DFT results

[OFR2] intermetallic Sc4MoAl3 [I4/mmm]: density of states within about 0.2 eV of the Fermi energy = 0.475 states/eV per atom
[MGGAC] cobalt palladium germanide CoPdGe4 [R-3m], -3% biaxial (0001) strain at constant perpendicular cell length: density of states within about 0.2 eV of the Fermi energy = 0.265 states/eV per atom